First-principles data

germania (GeO2) in Pa-3 / DFT (r2SCAN) / density: 6.690 g/cm³ / mean distance to the nearest neighbour: 1.921 Å / lattice constant a: 4.701 Å / mean distance from the Ge site to its 6 nearest neighbours: 1.921 Å [observed: GeO2 (phase not stated): density 4.28 g/cm³]
LiNbOsSn in F-43m / SevenNet-l3i5+D3(BJ) (machine-learned potential) (remark: without LO-TO splitting) / highest zone-center phonon frequency: 395 cm⁻¹
RuIr7 in Fm-3m / revTPSS / theoretical band gap: 0.0 eV
AgIn3As2S2 in P-4m2, at 4.5 GPa / DFT-PBEsol / lowest optical phonon at the zone centre (negative if imaginary): 17.06 cm⁻¹
Ti8In in I4/mmm / PET-OMat-S (machine-learned potential) (remark: without LO-TO splitting) / highest zone-center phonon frequency: 256 cm⁻¹
Y2CuAl3 in Cm / DFT-PBEsol / formation energy: -0.5 eV per atom
ZrSn2S6 in R-3 / DFT (LDA) / bulk modulus: 39 GPa
Sc2TiZn3 in Cmmm / rev-vdW-DF2 / theoretical band gap: 0.0 eV
VW in P4/nmm / DFT-PBEsol / volume: 14 Å³ per atom
GeSi10C in P3m1, -3% biaxial strain in the (0001) plane / SOGGA / lowest optical phonon at the zone centre (negative if imaginary): 59.33 cm⁻¹
InGa5P3As3 in P3m1 / hybrid DFT (HSE06) / theoretical band gap: 1.1 eV
Na3IF2 in P-3m1 / DFT-PBEsol / theoretical smallest direct gap: 1.026 eV
Tl2PtIBr5 in I4mm / DFT (LDA) / volume: 28 Å³ per atom
Sr2LaAgF8 in I4/mmm / r2SCAN+D3(BJ)-ATM / formation energy: -3.8 eV per atom
zinc blende aluminum phosphide, +1.2% uniaxial strain along [111] / r2SCAN+D3(BJ)-ATM / theoretical band gap: 1.9 eV [observed: unstrained AlP (zincblende, F-43m): band gap 2.52 eV (300 K, indirect)]
K2NaIrH6 in Fm-3m, +0.8% biaxial strain in the (110) plane / DFT-PBEsol / energy relative to the unstrained cell: 0.349 meV/atom / mean in-plane stress, positive in tension: 0.539 GPa